Simulation summary

When InAl2Sc5N8 [Cmm2, no. 35] is calculated with AM05 (remark: doubtful: it includes the strain energy of another functional's geometry), the energy of mixing from Sc5Al3N8 and Sc5In3N8 in the Cmm2 structure is 30.87 meV/atom.